{"compound": "decomposition of SiCl4* to SiCl3* + Cl* over silicon-terminated tetragonal MoSi2(112) with preadsorbed nitrogen (7.3 atoms/nm²)", "system": "A = 1.24 nm²", "method": "harmonic transition-state theory on r²SCAN+rVV10//rev-vdW-DF2", "remark": "the same calculation in rev-vdW-DF2 missed its lab check on clean surfaces' barriers; the surface itself rearranges; the layer has a lower arrangement that the search missed; may include a further rebuilding of the surface", "log10 of the rate constant of the forward reaction in s⁻¹ at 200 °C": 2.3, "log10 of the rate constant of the forward reaction in s⁻¹ at 300 °C": 4.0, "log10 of the rate constant of the forward reaction in s⁻¹ at 400 °C": 5.3}
{"compound": "c-[C(C(CH)(CH2))CCHC(CH2)CHCH]* + O* → c-[C(C(C)(CH2))CCHC(CH2)CHCH]* + OH* on Ru(10-15)", "method": "harmonic transition-state theory on optB88-vdW//rev-vdW-DF2", "remark": "the same calculation in rev-vdW-DF2 missed its lab check on barriers", "200 °C forward rate constant per site at unit coverages, log10(k/s⁻¹)": -2.8, "300 °C forward rate constant per site at unit coverages, log10(k/s⁻¹)": 0.0, "400 °C forward rate constant per site at unit coverages, log10(k/s⁻¹)": 2.0, "log10 of the reverse rate constant in s⁻¹ at 300 °C, per site at unit coverages": 1.2}
{"compound": "elementary step CH2NH2* + * → CHNH2* + H* on tetragonal WSi2(112) with Si termination", "method": "harmonic transition-state theory on rev-vdW-DF2", "remark": "this method missed its lab check on barriers; the barrier may be too low, as DFT didn't follow the whole path", "log10 of the rate constant of the forward reaction in s⁻¹ at 200 °C": 2.2, "log10 of the rate constant of the forward reaction in s⁻¹ at 300 °C": 4.1, "log10 of the rate constant of the forward reaction in s⁻¹ at 400 °C": 5.5}
{"compound": "reaction Mo(CH2CHCH2)Cp(CO)2* → Mo(CH2CCH2)Cp(CO)2* + H* on Mo(321)", "method": "harmonic transition-state theory on optB88-vdW//rev-vdW-DF2", "remark": "the same calculation in rev-vdW-DF2 missed its lab check on barriers; the barrier may be too low, as DFT didn't follow the whole path; the barrier may be far too high, as the path may not begin at the reactant's lowest pose", "log10 of the rate constant of the forward reaction in s⁻¹ at 200 °C": 7.2, "log10 of the rate constant of the forward reaction in s⁻¹ at 300 °C": 8.2, "log10 of the rate constant of the forward reaction in s⁻¹ at 400 °C": 9.0, "log10 of the reverse rate constant in s⁻¹ at 300 °C, per site at unit coverages": 2.7, "common logarithm of the reaction probability per molecule striking the surface from the gas at 300 °C": 0.0}
{"compound": "surface reaction AlH(CH3)2Cl(ads) + CoCl(ads) → Al(CH3)2Cl(ads) + CoHCl(ads) on Al/Co-terminated CoAl(110)", "method": "harmonic transition-state theory on optB88-vdW//rev-vdW-DF2", "remark": "the same calculation in rev-vdW-DF2 missed its lab check on barriers; the program warned about an electronic state; the path may rise further; only an estimate, as no saddle converged", "200 °C forward rate constant per site at unit coverages, log10(k/s⁻¹)": 3.4, "300 °C forward rate constant per site at unit coverages, log10(k/s⁻¹)": 4.8, "400 °C forward rate constant per site at unit coverages, log10(k/s⁻¹)": 5.7, "log10 of the reverse rate constant in s⁻¹ at 300 °C, per site at unit coverages": 4.6}
{"compound": "CH3C(O)O* + O* → CH2C(O)O* + OH* on Ni(111)", "method": "harmonic transition-state theory on RPBE//rev-vdW-DF2", "remark": "the barrier may be too low, as DFT didn't follow the whole path", "200 °C forward rate constant per site at unit coverages, log10(k/s⁻¹)": -6.3, "300 °C forward rate constant per site at unit coverages, log10(k/s⁻¹)": -3.1, "400 °C forward rate constant per site at unit coverages, log10(k/s⁻¹)": -0.9, "log10 of the reverse rate constant in s⁻¹ at 300 °C, per site at unit coverages": 9.2}
{"compound": "elementary step Ti(NH2)F* → Ti(NH)F* + H* at the N/Ti-terminated (100) surface of TiN", "method": "harmonic transition-state theory on optB88-vdW//rev-vdW-DF2", "remark": "the same calculation in rev-vdW-DF2 missed its lab check on barriers; the barrier may be too low, as DFT didn't follow the whole path", "log10 of the rate constant of the forward reaction in s⁻¹ at 200 °C": 5.1, "log10 of the rate constant of the forward reaction in s⁻¹ at 300 °C": 6.5, "log10 of the rate constant of the forward reaction in s⁻¹ at 400 °C": 7.4, "log10 of the reverse rate constant in s⁻¹ at 300 °C, per site at unit coverages": 10.4}
{"compound": "surface reaction IrCl(CO)3(a) → IrCl(CO)2(a) + CO(a) over Si-terminated IrSi(011) (axes b < a < c)", "method": "harmonic transition-state theory on r²SCAN+rVV10//rev-vdW-DF2", "remark": "the same calculation in rev-vdW-DF2 missed its lab check on barriers; it probably has a faster way to split", "log10 of the rate constant of the forward reaction in s⁻¹ at 200 °C": 12.4, "log10 of the rate constant of the forward reaction in s⁻¹ at 300 °C": 12.5, "log10 of the rate constant of the forward reaction in s⁻¹ at 400 °C": 12.5, "log10 of the reverse rate constant in s⁻¹ at 300 °C, per site at unit coverages": 7.0, "common logarithm of the reaction probability per molecule striking the surface from the gas at 300 °C": 0.0}